Simulation summary

compound  symmetry  theory  result  expt.
BaCoAl4  Pmma  r2SCAN  density 4.10 g cm⁻³; ΔE vs. competing phases 60 meV/atom; crystal binding energy relative to isolated atoms 3.86 eV/atom; DOS(EF) 0.44 per eV per atom  -
Li10Be3O8  P2/c, No. 13  r2SCAN  density 2.11 g cm⁻³; ΔE vs. competing phases 19 meV/atom; crystal binding energy relative to isolated atoms 4.63 eV/atom  -
Co6Ru2Al17Ge3  Amm2, No. 38  r2SCAN  density 5.25 g cm⁻³; ΔE vs. competing phases 59 meV/atom; crystal binding energy relative to isolated atoms 4.45 eV/atom; DOS(EF) 0.18 per eV per atom  -
MgZnSi2O6  R3, No. 146  r2SCAN  density 4.79 g cm⁻³; ΔE vs. competing phases 223 meV/atom; crystal binding energy relative to isolated atoms 5.51 eV/atom  -
W3Te3Se  R-3, No. 148  r2SCAN+rVV10  density 9.65 g cm⁻³; ΔE vs. competing phases 79 meV/atom; crystal binding energy relative to isolated atoms 5.18 eV/atom; DOS(EF) 0.44 per eV per atom  -
Sr5In3  I4/mcm, No. 140  r2SCAN  density 4.09 g cm⁻³; ΔE vs. competing phases 9 meV/atom; crystal binding energy relative to isolated atoms 2.48 eV/atom; DOS(EF) 0.72 per eV per atom  -
Na7O(O2)(PO4)  P213, No. 198  r2SCAN  density 2.53 g cm⁻³; crystal binding energy relative to isolated atoms 3.82 eV/atom  -
NiPt2Si3  P212121, No. 19  r2SCAN  density 10.45 g cm⁻³; ΔE vs. competing phases 13 meV/atom; crystal binding energy relative to isolated atoms 5.61 eV/atom; DOS(EF) 0.25 per eV per atom  -
GaAl12  R-3, No. 148  r2SCAN  density 3.14 g cm⁻³; ΔE vs. competing phases 15 meV/atom; crystal binding energy relative to isolated atoms 3.52 eV/atom; DOS(EF) 0.37 per eV per atom  -
Ca4VO5  I4/m  r2SCAN+U  density 3.74 g cm⁻³  -
KSi2P3  P-4m2  r2SCAN  density 2.45 g cm⁻³; crystal binding energy relative to isolated atoms 3.69 eV/atom; DOS(EF) 0.144 per eV per atom  -
Ni4Pt4Cu6Sb5  I-4  r2SCAN  density 11.65 g cm⁻³; ΔE vs. competing phases 164 meV/atom; crystal binding energy relative to isolated atoms 4.17 eV/atom; DOS(EF) 0.32 per eV per atom  -
Ti2PdSn  Fm-3m, No. 225  PBEsol  density 7.84 g cm⁻³; ΔE vs. competing phases 146 meV/atom; DOS(EF) 1.54 per eV per atom  -
Ge2Si  Pmma, No. 51  r2SCAN  density 4.39 g cm⁻³; ΔE vs. competing phases 8 meV/atom; crystal binding energy relative to isolated atoms 4.13 eV/atom  -
ZnInGa2As3Te  Pmn21, No. 31  r2SCAN+rVV10  density 5.54 g cm⁻³; ΔE vs. competing phases 26 meV/atom; crystal binding energy relative to isolated atoms 3.18 eV/atom  -
MgFe2O4  R-3m, No. 166  r2SCAN+U+rVV10  density 4.26 g cm⁻³  MgFe2O4 (magnesioferrite, Fd-3m): density 4.51 g/cm³ (X-ray density, X-ray cell)
AgMgZnAlTe4  I-4, No. 82  r2SCAN+rVV10  density 5.01 g cm⁻³; ΔE vs. competing phases 10 meV/atom; crystal binding energy relative to isolated atoms 3.13 eV/atom  -
ZnGe3O7  P-1, No. 2  r2SCAN  density 6.23 g cm⁻³; crystal binding energy relative to isolated atoms 4.72 eV/atom  -
IrCu3  I4/mmm, No. 139  r2SCAN  density 12.95 g cm⁻³; crystal binding energy relative to isolated atoms 4.56 eV/atom; DOS(EF) 0.66 per eV per atom  -
Zr5Ru4Si  P4/mmm  r2SCAN  density 8.47 g cm⁻³; ΔE vs. competing phases 171 meV/atom; crystal binding energy relative to isolated atoms 6.44 eV/atom; DOS(EF) 0.65 per eV per atom  -
HfPt6Ag  P4/mmm  r2SCAN  density 19.06 g cm⁻³; ΔE vs. competing phases 15 meV/atom; DOS(EF) 0.97 per eV per atom  -
W3Ga  Pmma  r2SCAN  density 16.69 g cm⁻³; crystal binding energy relative to isolated atoms 6.49 eV/atom; DOS(EF) 0.684 per eV per atom  -
Bi5NiPd10Te7  Cm, No. 8  r2SCAN  density 9.82 g cm⁻³; ΔE vs. competing phases 26 meV/atom; crystal binding energy relative to isolated atoms 3.49 eV/atom; DOS(EF) 0.42 per eV per atom  -
LiMgZr2Pd2  P4mm, No. 99  r2SCAN  density 6.59 g cm⁻³; ΔE vs. competing phases -7 meV/atom; crystal binding energy relative to isolated atoms 4.32 eV/atom; DOS(EF) 0.41 per eV per atom  -
rhombohedral KNbO3  R3m, No. 160  r2SCAN  density 4.59 g cm⁻³; ΔE vs. competing phases -65 meV/atom; crystal binding energy relative to isolated atoms 5.94 eV/atom  KNbO3 (orthorhombic, Amm2): density 4.621 g/cm³ (single crystal)
HfTi3CN3  R3m  r2SCAN  density 7.64 g cm⁻³; ΔE vs. competing phases 55 meV/atom; crystal binding energy relative to isolated atoms 7.00 eV/atom; DOS(EF) 0.34 per eV per atom  -
Mg10Sb2Te7  I-4m2, No. 119  r2SCAN+rVV10  density 3.74 g cm⁻³; ΔE vs. competing phases 7 meV/atom; crystal binding energy relative to isolated atoms 3.05 eV/atom  -
Ac6O5I6  Pmm2, No. 25  rev-vdW-DF2  density 7.38 g cm⁻³; ΔE vs. competing phases 16 meV/atom  -
SrCa3Lu8O16  P-4m2, No. 115  r2SCAN  density 7.28 g cm⁻³; ΔE vs. competing phases 38 meV/atom; crystal binding energy relative to isolated atoms 6.78 eV/atom  -
LiCa3Fe12Ti16O48  Fmm2, No. 42  r2SCAN+U  density 4.64 g cm⁻³; ΔE vs. competing phases 44 meV/atom  -
Lu6Ta3C8  P-31m  r2SCAN  density 11.82 g cm⁻³; ΔE vs. competing phases 39 meV/atom; crystal binding energy relative to isolated atoms 7.11 eV/atom; DOS(EF) 0.23 per eV per atom  -
CsRbCa2HfNb2O10  P21, No. 4  r2SCAN  density 5.47 g cm⁻³; ΔE vs. competing phases 4 meV/atom; crystal binding energy relative to isolated atoms 6.20 eV/atom  -